Calculated properties

Task: estimate the r²SCAN result for CuZn3Ti4N8 (P1).
Answer: bulk modulus B0 167 GPa

Q: What does r²SCAN+U give for BaMo2O2(P2O7)2 (P21/c)?
A: The bulk modulus B0 is 69 GPa.